Simulation summary

With PBE+D3(BJ), we obtain for a two-dimensional structure of S3SeW2 (space group No. 11) (2L) a cleaving energy of 0.57 J/m^2. With PBE+D3(BJ), we obtain for a sheet of TaAsCl (space group R3m) (1 layer) a cleaving energy of 0.54 J/m^2. With CHGNet 0.3.0+D3(BJ) (machine-learned potential), we obtain for a two-dimensional structure of CdI2 (space group No. 166) (1 monolayer) a cleaving energy of 0.22 J/m^2. Calculations on a two-dimensional structure of HfSe4Ta (space group No. 10) (4L) with PBE+D3(BJ) yield a cleaving energy of 0.56 J/m^2. Calculations on a two-dimensional structure of MoSTe7W3 (space group No. 6) (1 monolayer) with PBE+D3(BJ) yield a cleaving energy of 0.57 J/m^2. Calculations on a two-dimensional structure of 4H-S2Sn (space group No. 186) (1 monolayer) with optB86b-vdW yield a cleaving energy of 0.33 J/m^2. With rev-vdW-DF2, we obtain for a two-dimensional structure of AgP2S6Sc (space group No. 163) (1 monolayer) a cleaving energy of 0.32 J/m^2. Calculations on a two-dimensional structure of PtS2 (space group No. 164) (1 monolayer) with CHGNet 0.3.0+D3(BJ) (machine-learned potential) yield a cleaving energy of 0.64 J/m^2.